Calculated properties

crystal  system  theory  remark  result
β-Si3N4(0001) with 6.0 OH and 6.0 NH per nm²  etch step (*N)2SiF2 + HF(g) + NH3(g) → (*N)SiF3 + *NH + NH3(g) (HF breaking the Si-N back bond, with NH3 as the proton's relay; once the site has reacted with 1 HF; the site also has a dative bond to *NH2), 1.50 nm² cell  r²SCAN+rVV10  not checked against measurements; the surface is metastable, as it has a lower form  energy of reaction for infinitely separated reactants and products -0.90 eV; energy of reaction from infinitely separated reactants to surface-bound products prior to desorption -1.54 eV
SiHF₃_ad → SiF₃_ad + H_ad on TiSi₂(021) (C49 phase, Si termination, axes b > c > a)  -  rev-vdW-DF2  not checked against measurements  ΔE_rxn (species adsorbed separately) -0.76 eV